First-principles data

| compound | space group | method | remark | ⟨dNN⟩ (As site, 4-fold coordination) [Å] |
|---|---|---|---|---|
| BiAsO4 | I41/a | DFT-HSE06 | doubtful: two programs disagree under PBEsol | 1.696 |
| monoclinic AuAsS2 | #6 | HSE06+D3 | - | 2.263 |